Simulation summary

With HSE06, we obtain for monoclinic Mg₂Be₂Te₃Se (space group C2, no. 5) a theoretical band gap of 2.81 eV.
With r2SCAN, we obtain for rhombohedral Ti₆GaC (space group R-3, no. 148) (remark: the magnetic order is undecided) a net moment of 0.13 μB/atom.
With r2SCAN, we obtain for rhombohedral B₆TeO₁₂ (space group R-3, no. 148) a volume of 12.2 Å³/atom.
Calculations on hexagonal Fe₃As (space group P6₃/mmc, no. 194) with r2SCAN yield a density of 7.98 g/cm³, an energy above competing phases of 42 meV/atom, a cohesive energy of 4.23 eV/atom and a states at Fermi level of 0.53 per eV per atom.